DFT results

monoclinic AsSCl (P21/c); HSE06; calculated band gap: 2.48 eV